First-principles data

compound; space group; case; method; result
cubic Ga1 Pt1 Si1; F-43m; Pb_Si, 1 out of 8; r²SCAN; "unit-cell edge length a 5.917 Å; doped-site bond distance d_avg, averaged over the 4 nearest neighbours 2.706 Å; change in average atomic volume 3.708 %"
tetragonal Ni9 Ti2 Zn1; P4/mmm; -; GGA-PBEsol; "unit-cell edge length a 3.556 Å; lattice parameter c 10.56 Å"
Sr2Pd3InSn4; P-4m2; -; r²SCAN; "unit-cell edge length a 4.549 Å; lattice parameter c 11.69 Å"
tetragonal N4 Nb1 Ti1 Zr2; P4mm; C_N (next to 4 Nb, 1 Ti and 1 Zr), 1 out of 16; r²SCAN; "unit-cell edge length a 3.168 Å; lattice parameter c 8.943 Å; doped-site bond distance d_avg, averaged over the 6 nearest neighbours 2.170 Å; change in average atomic volume 0.405 %"